DFT results

We ran r²SCAN on ThCo<sub>2</sub>Ge<sub>2</sub> (thorium cobalt germanide) (space group P4/nmm) (magnetic ordering: ferromagnetic) and found that its density of states N(E) averaged over approximately E<sub>F</sub> ± 0.2 eV is 0.781 states/eV per atom and its spin polarization around the Fermi energy is 2.05 %. We ran PBE+U on RbHgMnF<sub>6</sub> (rubidium mercury manganese fluoride) (space group Imma) and found that its cell parameter a is 7.384 Å, its length of lattice vector b is 7.947 Å and its unit-cell parameter c is 10.33 Å. We ran LDA on the Fe-Pt-Ni compound FePtNi<sub>2</sub> (space group Pmmm) (+1.2% (001) biaxial strain) and found that its distance from platinum to the furthest atom in its first coordination sphere is 2.613 Å and its strain perpendicular to the (001) plane is -1.095 %. When the Fe-Co-Mn compound Fe<sub>2</sub>Co<sub>3</sub>Mn<sub>3</sub> (space group R-3m) is calculated with GGA-PBEsol, the magnetic moment is 1.83 μB per atom. We ran WC on Ta<sub>2</sub>MoWSi<sub>8</sub> (tantalum molybdenum tungsten silicide) (space group C222) and found that its density of states N(E) averaged over approximately E<sub>F</sub> ± 0.4 eV is 0.373 states/eV per atom. When HfZrO4 (space group Pc) is calculated with GGA-PBE (remark: doubtful), the hole effective mass m<sub>h</sub>* harmonically averaged over directions is 2.573 m₀. When the Zr-Ga compound Zr<sub>3</sub>Ga<sub>2</sub> (space group P4/mbm) (+1.5% shear, axes [100] and [001]) is calculated with GGA-PBEsol, the density of states N(E) averaged over approximately E<sub>F</sub> ± 0.2 eV is 1.077 states/eV per atom, the energy relative to the unstrained structure is 1.210 meV per atom and the shear component of the stress tensor is 1.339 GPa. We ran PBE+U on MgTl<sub>2</sub>CrF<sub>7</sub> (magnesium thallium chromium fluoride) (space group Ima2) and found that its volume per atom is 15.9 Å^3/atom. When CuInSn<sub>2</sub>O<sub>6</sub> (copper indium tin oxide) (space group Pmm2) is calculated with PBE+U, the density of states N(E) averaged over approximately E<sub>F</sub> ± 0.2 eV is 0.192 states/eV per atom, the spin polarization around the Fermi energy is -81.58 % and the highest spin magnetic moment among all atomic sites is 0.172 Bohr magnetons. When Mg<sub>2</sub>CdZnO<sub>4</sub> (magnesium cadmium zinc oxide) (space group P4mm) is calculated with GGA-PBEsol, the wavenumber of the lowest-lying optical phonon at the Brillouin zone centre (negative if imaginary) is 92.42 cm-1 and the average electronic part of the relative permittivity is 4.553. We ran GGA-PBEsol on K<sub>2</sub>SbNbO<sub>6</sub> (space group Pmm2) and found that its effective mass of electrons is 0.25 m₀. We ran GGA-PBE on Ga<sub>2</sub>TeSe (space group Fmmm) and found that its E<sub>f</sub> is -0.33 eV/atom.